Computed values

Within HISS, a near-interface oxygen vacancy in the a-HfO2/a-SiO2 stack with 2 La substituted for 2 Hf next to the vacancy (z = 5.5 Å into amorphous HfO2, with z = 0 at interface 1) (remark: one site in one model; a lower structure may be missing; includes a wider rearrangement of the stack; a hybrid's energy for a metal is a doubtful reference; not checked against measurements) is found to have a passivation reaction energy (negative if exothermic) exchanging atoms with double hcp La and hcp Hf (Fermi level at mid-gap of amorphous HfO2) of 1.49 eV.